We ran CCSD(T)//PBE0-D3(BJ) on the gas-phase reaction InH2(vinyl) → InH + C2H4 (remark: not checked against measurements) and found that its reaction enthalpy at 298 K is -22.8 kJ/mol.
When the reaction Cu(iPr-amd)* → Cu* + iPr-amd* on Cu(111) (iPr-amd: N,N'-diisopropylacetamidinate) is calculated with optB88-vdW//rev-vdW-DF2 (remark: this method puts whole depositions too far uphill), the reaction energy (each species adsorbed separately) is 0.20 eV.
We ran rev-vdW-DF2//r2SCAN+rVV10 on TiCl$_4$ on mono-Cl-terminated Ge(100)-(2×1), both dimer atoms carrying one Cl each (coverage 0.78 per nm², intact) (remark: not checked against measurements) and found that its adsorption energy (negative if bound) is -0.26 eV.
We ran DD-r2SCAN on a defect pair of an O monovacancy and a H interstitial defect (V$_{O}$–H$_{i}$) in monoclinic zirconium dioxide (in its lowest form at each charge) (remark: the supercell may bias an open shell's anisotropy; not checked against measurements) and found that its slope of the formation energy with tensile biaxial strain in the (001) plane (charge -2, Fermi level at the valence band top) is -162 meV/% and its slope of the formation energy with tensile strain under uniaxial stress along [100] (charge -2, Fermi level at the valence band top) is -116 meV/%.
We ran RPBE on rescaled r2SCAN geometries on a free-standing 1.75 nm thick (0001) film of MoP (P-6m2) (11 atomic layers, both faces P-terminated, 300 K, current along [11-20]) (remark: not checked against measurements) and found that its ballistic conductance per width is 11.7 G₀/nm, its ballistic conductance per cross-sectional area is 0.515 ×10¹⁵ S/m², its ratio to the bulk's ballistic conductance per area is 0.853 and its ratio to the bulk's conductivity (at the same constant relaxation time) is 0.543.
When interstitial O in amorphous In-Ga-Zn oxide (In:Ga:Zn = 2:1:2) (at a site where it rests at charge 0 as a peroxide ion, with O bonded to Ga at 1.98 Å, In at 2.24 Å, and O bonded to Zn at 1.95 Å, Zn at 1.99 Å, Fermi level at the conduction band minimum, against ½O2) is calculated with HISS (remark: a learned potential made the glass; not checked against measurements, and a related check on crystals missed; a single hole may be bound too weakly; one site in one model; a lower form of another sort isn't counted), the formation energy (charge -1) is 0.16 eV.
We ran HSE06 on r2SCAN geometries on an O atom (bonded to 3 In and 1 Zn; 3.73 Å from the defect) at interstitial H (charge -1; as a hydroxyl; nearest metals Zn at 2.4 Å, Zn at 2.5 Å, Zn at 2.5 Å, Zn at 2.5 Å and Zn at 2.6 Å) in amorphous InZnO_x (In/Zn = 1/5) (remark: such values missed their lab check; a learned potential made the glass; it may ionize in a larger cell; metals trap two of the electrons, and in HSE06 such forms are almost never as stable as charge +1) and found that its quadrupole coupling C_Q of ¹⁷O is 3.53 MHz.
We ran r²SCAN on an O atom (bonded to 2 In and 1 Zn; 2.96 Å from the defect) at interstitial H (charge -1; as H on metal; nearest metals In at 1.8 Å, In at 2.0 Å, Ga at 2.8 Å, Zn at 3.3 Å and Zn at 3.4 Å) in amorphous indium gallium zinc oxide with an atomic ratio of In:Ga:Zn = 4:2:3 (remark: not checked against measurements; a learned potential made the glass; usually not the lowest form at this charge; includes a lasting rearrangement of the glass; without the cell's charged background, about 0.2 eV higher per unit of positive charge; with the core hole its sign may differ) and found that its initial-state O 1s binding-energy shift (relative to its element's mean in the defect-free film) is -0.23 eV and its initial-state O 1s binding-energy shift (relative to the same atom without the defect) is 0.06 eV.
We ran HSE06 + Boltzmann transport with a constant relaxation time on rock-salt ZrC (Fm-3m) (r2SCAN structure) (remark: the same calculation in r2SCAN missed its lab check on Hall coefficients for a constant mean free path; the mean Hall coefficient's sign depends on the scattering that is assumed) and found that its ordinary weak-field Hall coefficient at 295 K (negative if electron-like) is -2.82 ×10⁻¹⁰ m³/C.
We ran r2SCAN+rVV10 on Ba-doped tetragonal (P42/nmc) ZrO$_2$ with Ba on 3.12% of cation sites and compensating vacancies on 1.56% of O sites (clamped to the polar phase's (001) plane at -3% biaxial strain, in its own lowest orientation, one quasi-random Zr31BaO63 cell) and found that its mean Bader charge of Ba is 1.52 e, its mean Bader charge of Zr is 2.69 e and its mean Bader charge of O is -1.35 e.
When a defect pair of substitutional C on the O site and a H interstitial defect (C$_{O}$–H$_{i}$) in ordered Hf$_{0.5}$Zr$_{0.5}$O$_2$ (No. 7) (polar orthorhombic phase, Hf and Zr in alternate (001) planes, charge 0, spin 1/2, on the O site with 2 Hf and 1 Zr at a mean 2.11 Å, about C1 symmetry, nucleus: Hf with 6 O at 2.05 to 2.23 Å, 1 C at 2.29 Å and 1 H at 2.48 Å, 2.29 Å from the atom with the most spin) is calculated with DD-PBE0 on HSE06 geometries (remark: this charge is never the stable one), the net spin on the atom (in its Voronoi cell) is 0.063 electrons.
We ran r²SCAN on a defect pair of substitutional F on the O site and substitutional N on the O site (F$_{O}$–N$_{O}$) in tetragonal germania (charge 0, atom: N with 3 Ge at 1.81 to 1.85 Å, part of the defect) and found that its Bader charge of N (ground state) is -1.58 e.